## trigonal Mn2Co2SiGe [P-3m1], (2+2) SL
r²SCAN results
total magnetic moment per atom: 1.41 μB per atom